Calculations on the ruthenium iridium silicide Ru15IrSi16 (Fm-3m, #225) with a learned potential, quasi-harmonic to first order, on a structure that the potential relaxed and DFT didn't yield an average linear thermal expansion coefficient at 300 K (machine-learning potential) of 8.0 ×10⁻⁶ K⁻¹, a mean linear thermal expansion coefficient from 300 to 1000 K predicted by a machine-learning potential of 8.8 ×10⁻⁶ K⁻¹, a Grüneisen parameter γ at 300 K (MLIP) of 2.23, a MLIP-predicted isochoric thermal pressure coefficient at 300 K of 6.55 MPa/K, an αa(300 K) from a machine-learned interatomic potential of 8.0 ×10⁻⁶ K⁻¹ and a linear thermal expansion coefficient along the b axis at 300 K from a machine-learned potential of 8.0 ×10⁻⁶ K⁻¹. Calculations on the hafnium ruthenium silicide Hf4Ru5Si (R-3m, #166) with a learned potential, quasi-harmonic to first order, on a structure that the potential relaxed and DFT didn't yield an average linear thermal expansion coefficient at 300 K (machine-learning potential) of 6.5 ×10⁻⁶ K⁻¹, a mean linear thermal expansion coefficient from 300 to 1000 K predicted by a machine-learning potential of 6.8 ×10⁻⁶ K⁻¹, a Grüneisen parameter γ at 300 K (MLIP) of 1.72, a MLIP-predicted isochoric thermal pressure coefficient at 300 K of 4.21 MPa/K, an αa(300 K) from a machine-learned interatomic potential of 6.8 ×10⁻⁶ K⁻¹ and a linear thermal expansion coefficient along the b axis at 300 K from a machine-learned potential of 6.8 ×10⁻⁶ K⁻¹. Calculations on the scandium oxide Sc3O (P-3m1, #164) with a learned potential, quasi-harmonic to first order, on a structure that the potential relaxed and DFT didn't yield an average linear thermal expansion coefficient at 300 K (machine-learning potential) of 12.2 ×10⁻⁶ K⁻¹, a mean linear thermal expansion coefficient from 300 to 1000 K predicted by a machine-learning potential of 13.1 ×10⁻⁶ K⁻¹, a Grüneisen parameter γ at 300 K (MLIP) of 1.48, a MLIP-predicted isochoric thermal pressure coefficient at 300 K of 2.87 MPa/K, an αa(300 K) from a machine-learned interatomic potential of 10.3 ×10⁻⁶ K⁻¹ and a linear thermal expansion coefficient along the b axis at 300 K from a machine-learned potential of 10.3 ×10⁻⁶ K⁻¹.